According to hybrid DFT (HSE06), intermetallic LaYOs<sub>4</sub> (space group #216) has a density of states within about 0.4 eV of the Fermi energy of 0.766 states/eV per atom.

At the optB88-vdW level, Al<sub>4</sub>Hf<sub>2</sub>ZrC<sub>6</sub> (aluminum hafnium zirconium carbide) (space group #160) shows a density of states within about 0.4 eV of the Fermi energy of 0.134 states/eV per atom.

According to DFT (r2SCAN), a Pb atom occupying a Mg lattice site (next to 12 Mg) in Mg14YMn (space group No. 187) (substitution level 1/42) has a density of states within about 0.4 eV of the Fermi energy of 0.489 states/eV per atom, a spin polarisation near the Fermi level of -10.77 %, a total spin moment per cell of 14.04 Bohr magnetons and a largest on-site spin moment of 4.184 Bohr magnetons.

At the hybrid DFT (HSE06) level, N substituting for O (next to 2 Ta) in Sr3Ta2TiO9 (space group P-3m1) (11.1% N) shows a density of states within about 0.4 eV of the Fermi energy of 0.158 states/eV per atom.

At the hybrid DFT (HSE06) level, a neutral interstitial H atom (H<sub>i</sub>) in intermetallic CrCo<sub>2</sub>Zn<sub>2</sub> (space group #139) (25-atom supercell) shows a density of states within about 0.4 eV of the Fermi energy of 0.411 states/eV per atom.

At the LAK level, As substituting for Si in YAu2Si2 (space group I4/mmm) (1 in 10) shows a density of states within about 0.4 eV of the Fermi energy of 0.217 states/eV per atom.

At the DFT (r2SCAN) level, As substituting for N (site 1 of 3) in Hf2Zr4CN5 (space group Pmmm) (1 in 20) shows a density of states within about 0.4 eV of the Fermi energy of 0.305 states/eV per atom.

At the r2SCAN+SOC level, ordered PtSe<sub>1.5</sub>Te<sub>0.5</sub> (space group #156) shows a density of states within about 0.4 eV of the Fermi energy of 0.288 states/eV per atom.

At the HISS level, substitutional Ru on the Rh site (Ru<sub>Rh</sub>) (site 1 of 4) in intermetallic Mg<sub>2</sub>Rh<sub>9</sub>Zn (space group #123) (1 of 36 replaced) shows a density of states within about 0.4 eV of the Fermi energy of 0.593 states/eV per atom.

At the vdW-DF level, intermetallic TiTaRu<sub>2</sub>Al<sub>4</sub> (space group #99) shows a density of states within about 0.4 eV of the Fermi energy of 0.631 states/eV per atom.

At the HSEsol level, a neutral Ga-on-Al antisite (8-fold site) in Au3GaAl2 (space group P21/m) (24-atom cell) shows a density of states within about 0.4 eV of the Fermi energy of 0.229 states/eV per atom.

At the DFT (PBEsol) level, substitutional In on the Au site (In<sub>Au</sub>) (6-fold site) in Ni<sub>3</sub>Au<sub>3</sub>Te<sub>8</sub> (nickel gold telluride) (space group #166) (1 of 6 replaced) shows a density of states within about 0.4 eV of the Fermi energy of 0.598 states/eV per atom.

At the hybrid DFT (HSE06) level, a neutral vacant Se site (Va<sub>Se</sub>) (site 1 of 3) in Sc<sub>6</sub>PtSe<sub>5</sub> (scandium platinum selenide) (space group #12) (36-atom supercell) shows a density of states within about 0.4 eV of the Fermi energy of 0.344 states/eV per atom.

According to OFR2, Ba8Sr6Ir (space group R-3) has a density of states within about 0.4 eV of the Fermi energy of 1.331 states/eV per atom.

At the WC level, a neutral Cu-on-Pd antisite (site 3 of 3) in Pd5CuGa6 (space group C2/m) (36-atom cell) (remark: doubtful: the average over energy may be far from the value at the Fermi level itself, and can even change the other way) shows a density of states within about 0.4 eV of the Fermi energy of 0.284 states/eV per atom.

According to DFT (r2SCAN), a neutral vacant Nb site (Va<sub>Nb</sub>) in intermetallic HfNbAu (space group #129) (24-atom supercell) has a density of states within about 0.4 eV of the Fermi energy of 0.706 states/eV per atom.